Simulation summary

compound, space group, system, theory, remark, result
Sr2H2BrI, "P4mm, tetragonal", -, DFT-LDA, -, theoretical widest band gap in the vicinity of the Fermi level 3.166 eV; theoretical gap between the highest occupied and lowest unoccupied levels 3.166 eV
TaWS3Te, "P1, triclinic", "W(S)× center (site 5 of 6), calculated in a cell of 24 atoms", rVV10, -, average DOS within approximately ±0.4 eV of the Fermi level 0.349 states/eV per atom
Pb4CdS5(100), "Immm, orthorhombic", 8.2 Å thick film, HSE, "doubtful: the cells may differ in a second way, such as a distortion that only some of them made, so their differences needn't come from the stated change", theoretical band gap 2.05 eV
RuPd7, "Fm-3m, cubic", -, r²SCAN, -, average DOS within approximately ±0.4 eV of the Fermi level 1.554 states/eV per atom